compound, space group, case, functional, ΔE_sub [eV]
B2PSb, No. 160, "Si_P (site 2 of 2), 1 of 18 replaced", PET-MAD-S 1.6 (machine-learned potential), 0.93
LaScZn2, No. 123, "Ca_La, 1 of 8 replaced", SevenNet-l3i5 (machine-learned potential), 0.12